TiF4 (titanium(IV) fluoride) (space group I4/mmm, tetragonal) by DFT (r2SCAN) => net moment 0.00 μB/atom
RbPCl6 (space group R-3m, rhombohedral) by r2SCAN+rVV10 => net moment 0.00 μB/atom
NiRhH2 (space group R-3m, rhombohedral) by DFT (r2SCAN) => net moment 0.00 μB/atom
LiIrO3 (space group Pmma, orthorhombic) by DFT (r2SCAN) => net moment 0.00 μB/atom